Calculated properties

Crystal	Space group	Method	Remark	Result	measured
hexagonal CaRh6Bi4	P-6m2	DFT-r2SCAN	-	total DOS at the Fermi energy calculated with SOC 0.51 per eV per atom	-
testibiopalladite (PdSbTe)	-	DFT-r2SCAN	-	average Pd Bader charge -0.33 e; average Sb Bader charge 0.47 e; average Te Bader charge -0.14 e	-
monoclinic Ba2Ag2Zn3	C2/m	DFT-r2SCAN	-	Ba 5d PDOS at EF (states/eV/Ba atom) 0.97; Ag 4d PDOS at EF (states/eV/Ag atom) 0.043; Zn 3d PDOS at EF (states/eV/Zn atom) 0.006	-
monoclinic In(NO3)3	Cc	DFT-HSE06	-	calculated minimum vertical gap between the valence and conduction bands 5.30 eV; calculated fundamental gap including spin–orbit effects 5.30 eV	-
Ba2SmMoO6	P-1	r2SCAN+U shifted to the HSE06 gap	4f levels left out	calculated absorption onset energy minus bandgap 1.82 eV; photon energy at which the direct absorption coefficient reaches 10 μm⁻¹ 3.12 eV; optical absorption coefficient for vertical transitions at a wavelength of 589 nm 0.48 per μm; maximum theoretical PV efficiency for a 0.5-micrometer-thick absorber (direct absorption only) 11.6 %	-
monoclinic Zr8Co2Ru	C2/m	DFT-r2SCAN	-	imaginary part of the dielectric constant due to interband transitions at 0.5 eV 62; imaginary part of the dielectric constant due to interband transitions at 0.75 eV 53; imaginary part of the dielectric constant due to interband transitions at 1 eV 41; imaginary part of the dielectric constant due to interband transitions at 1.25 eV 38; imaginary part of the dielectric constant due to interband transitions at 1.5 eV 34; imaginary part of the dielectric constant due to interband transitions at 2 eV 26	-
rhombohedral Tl3Y3HfTe8	R-3m	r2SCAN+rVV10	-	formation enthalpy -1.2 eV per atom	-
monoclinic Sr8Ir2In	C2/m	DFT-r2SCAN	-	EFG tensor eigenvalue Vzz for In -4.08 ×10²¹ V/m²; In-site field-gradient asymmetry parameter 0.09; magnitude of e²qQ/h at the In site 76.2 MHz; position of the highest-frequency peak in the indium NQR spectrum 12.7 MHz	-
tetragonal ZrNb2Al5	I4/mmm	DFT-r2SCAN	-	position of the reflectivity dip 570 nm; reflectivity at the dip 51 %	-
orthorhombic Ca3Zn4Ge4	Immm	DFT-r2SCAN	-	zinc 3d occupation number per atom 10; Zn 3d-band center vs. EF (occupied states) -8.08 eV; germanium 4s occupation number per atom 1.7; Ge 4s-band center vs. EF (occupied states) -8.98 eV; germanium 4p occupation number per atom 4.0; Ge 4p-band center vs. EF (occupied states) -2.94 eV	-
hexagonal Tc6PdPt	P-6m2	DFT-r2SCAN	-	technetium 4d occupation number per atom 6.0; Tc 4d-band center vs. EF (occupied states) -3.08 eV; palladium 4d occupation number per atom 9.1; Pd 4d-band center vs. EF (occupied states) -4.16 eV; platinum 5d occupation number per atom 8.7; Pt 5d-band center vs. EF (occupied states) -4.49 eV	-
CaMn4In8	I4/mmm	DFT-r2SCAN	-	calculated band gap Eg 0.0 eV	-
Sn2Sb2Se5	P-3m1	r2SCAN+rVV10	-	average atomic basin volume of tin from Bader analysis 22.9 Å³; average atomic basin volume of antimony from Bader analysis 23.2 Å³; average atomic basin volume of selenium from Bader analysis 30.2 Å³	-
orthorhombic SrLa2Pd	Cmcm	DFT-r2SCAN	-	net spin moment 0.2 μB/atom	-
monoclinic Rh6Ir2Pt	C2/m	DFT-r2SCAN	-	plasma energy 7.27 eV; square root of the mean-square Fermi velocity 4.89 ×10⁵ m/s; electrical resistivity times electron MFP 4.90 ×10⁻¹⁶ Ω m²; minimum plasma frequency 7.17 eV; maximum plasma energy ħω_p 7.42 eV; product of resistivity and electron mean free path along the most favourable axis 4.73 ×10⁻¹⁶ Ω m²	-
TiSe2O5	C2/c	r2SCAN+U+rVV10	-	formation enthalpy -1.7 eV per atom	-
monoclinic Y2O3	P21/m	DFT-r2SCAN	-	band gap pressure coefficient -10.0 meV/GPa; calculated bandgap volume deformation potential αV 1.50 eV; calculated derivative of the smallest direct gap with respect to ln V 1.50 eV; modulus of hydrostatic compression 150 GPa	Y2O3 (Ia-3): bulk modulus 143 GPa
orthorhombic Mn3Sb2O4I4	Cmce	r2SCAN+U+rVV10	-	average atomic basin volume of manganese from Bader analysis 12.6 Å³; average atomic basin volume of antimony from Bader analysis 23.9 Å³; average atomic basin volume of oxygen from Bader analysis 15.0 Å³; average atomic basin volume of iodine from Bader analysis 46.3 Å³	-
HfNiCuAl	P-3m1	DFT-r2SCAN	-	C_abs/V of a small sphere in water (400–700 nm) 13 μm²/μm³; C_abs/V of a small sphere in water (700–1350 nm) 6.7 μm²/μm³	-
hexagonal Mg5Ga6	P63/mcm	DFT-r2SCAN	-	cell volume per atom 19 Å³/atom	-
monoclinic C9H14Cl6N2O4	P21	r2SCAN+rVV10	-	me* along c 1.2 m_e; effective mass of electrons normal to the (100) plane 20 m_e	-
monoclinic SrMgSn2Se4	P2/m	r2SCAN+rVV10	-	cell volume per atom 27 Å³/atom	-
trigonal CaSn(SO4)2	P-3m1	DFT-r2SCAN	-	cell volume per atom 15 Å³/atom	-
monoclinic TlAgHfSeS2	P21/m	DFT-r2SCAN	-	average atomic basin volume of thallium from Bader analysis 29.7 Å³; average atomic basin volume of silver from Bader analysis 18.3 Å³; average atomic basin volume of hafnium from Bader analysis 12.6 Å³; average atomic basin volume of selenium from Bader analysis 30.2 Å³; average atomic basin volume of sulfur from Bader analysis 26.9 Å³	-
vacancy-ordered double perovskite Rb2TiBr6	-	r2SCAN+rVV10	-	elastic constant C11 25.2 GPa; elastic constant C12 13.8 GPa; elastic constant C44 12.6 GPa	-
YNiAl	P-62m	DFT-r2SCAN	-	elastic constant C11 137 GPa; elastic constant C12 65.1 GPa; elastic constant C13 89.5 GPa; elastic constant C33 129 GPa; elastic constant C44 59.8 GPa	-
monoclinic Ca5PbBr12	C2/m	r2SCAN+rVV10	-	formation enthalpy -2.1 eV per atom	-
orthorhombic Ba7PS5	Cmcm	r2SCAN+rVV10	-	formation enthalpy -2.1 eV per atom	-
Ta4C2SbP	P-6m2	DFT-r2SCAN	-	antimony 5p occupation number per atom 3.5; Sb 5p-band center vs. EF (occupied states) -4.34 eV; phosphorus 3p occupation number per atom 3.7; P 3p-band center vs. EF (occupied states) -4.66 eV	-
tetragonal Co2ZnGa	I4/mmm	DFT-r2SCAN	-	bare Drude plasma energy 4.03 eV; minimum unscreened plasma energy over polarizations 3.71 eV; lowest volume plasmon energy Ep 16.00 eV; solar absorptance at zero transmittance 45 %; visible light transmittance of a 10 nm film 24 %; hyperbolic bandwidth 0.00 eV	-
PbAm3I8	P3m1	r2SCAN+rVV10	-	distance to the convex hull 10 meV/atom; cohesive energy Ec 3.28 eV per atom; ρ 6.36 g/cm^3; formation energy per atom including spin-orbit coupling -1.309 eV per atom	-
SrCa2InN	P4/mmm	r2SCAN+rVV10	-	position of the reflectivity dip 470 nm; reflectivity at the dip 24 %	-